Calculated properties

- SbSeCl [No. 156]: LDA volume per atom 26.2 Å^3/atom
- TaCo3Zn2 [No. 123]: HSEsol (remark: doubtful: the cell isn't fully relaxed) calculated electronic band gap 0.00 eV
- YAl3Si2O10 [No. 34]: r2SCAN density 3.323 g/cc, avg. NN distance rNN 1.721 Å, a-axis length 8.020 Å, lattice constant b 8.079 Å, unit-cell edge length c 5.954 Å, average distance from the Y site to its 6 nearest neighbors 2.185 Å
- YPt2Pd [No. 123]: r2SCAN (remark: without LO-TO splitting) top zone-centre optical mode 192 cm^-1
- MgHfF6 [No. 148]: r2SCAN formation energy -4.00 eV/atom
- Ti3Pt4 [No. 139]: r2SCAN density 13.77 g/cc, avg. NN distance rNN 2.632 Å, a-axis length 3.346 Å, unit-cell edge length c 19.91 Å, mean first-shell distance ⟨R⟩ for the Ti site 2.907 Å
- IrPd5As [P4/mmm]: HSE06 total magnetic moment per atom 0.29 μB per atom
- Zr3Mo3C4 [No. 5]: r2SCAN formation energy -0.45 eV/atom
- nickel germanide (NiGe) [No. 129]: r2SCAN (remark: without LO-TO splitting) top zone-centre optical mode 287 cm^-1
- Al4Sb3Se [No. 25], lattice parameters set to Sc4Sb3Se values: r²SCAN-L calculated electronic band gap 0.00 eV
- MgZrRuRh [No. 99]: LDA calculated electronic band gap 0.00 eV
- ordered Ta0.5Nb0.5N [No. 51]: r2SCAN DOS near EF (about ±0.2 eV) 0.168 states/eV per atom
- C15b Laves phase MgCu4Sn, +2% isotropic strain within the (001) plane: PET-OMAD-S (machine-learned potential) (remark: without LO-TO splitting) top zone-centre optical mode 294 cm^-1
- Hg4Zn3Se2Te5 [R3m]: PBEsol c44 15.47 GPa, Poisson's ratio (Hill) 0.340, polycrystalline P-wave velocity 3.120 km s⁻¹, aggregate shear-wave velocity VS 1.535 km s⁻¹, elastic Debye temperature θD 165.2 K
- MgCd2ZnSO3 [No. 6], uniaxial [010] strain of +0.8%: r2SCAN (remark: without LO-TO splitting) top zone-centre optical mode 532 cm^-1
- zinc-blende ZnS [F-43m], +4.5% shear strain between [110] and [001]: LDA calculated electronic band gap 1.76 eV [experiment: unstrained ZnS (sphalerite, F-43m): band gap = 3.6 eV]
- ordered GaP0.6As0.4 [No. 8], at 1 gigapascals: GFN1-xTB (tight binding) volume per atom 22.7 Å^3/atom
- BiSbTe5 [No. 8], uniaxial [010] strain of -2%: PET-MAD-S 1.6+D3(BJ) (machine-learned potential) (remark: without LO-TO splitting) top zone-centre optical mode 184 cm^-1
- AuPt2Zn [I-4m2]: HSE06 volume per atom 15.5 Å^3/atom
- zinc-blende cobalt mononitride, at 6 gigapascals: HSE06 calculated electronic band gap 0.00 eV
- Lu2OSeF2 [R-3m], -1% biaxial strain in the (11-20) plane: r2SCAN calculated electronic band gap 3.19 eV
- NbMoSi4C6 [No. 25]: MS1 DOS near EF (about ±0.4 eV) 0.268 states/eV per atom
- Al2BP2As [No. 119], uniaxial [100] strain of -1%: r2SCAN unit-cell edge length c 16.29 Å, density 3.107 g/cc, avg. NN distance rNN 2.230 Å, minimum first-shell coordination distance d_min of P 2.106 Å, longest P bond length in the first coordination shell 2.338 Å, mean strain normal to the load axis 0.190 %
- Y5Si [C2/m]: r2SCAN DOS near EF (about ±0.2 eV) 1.349 states/eV per atom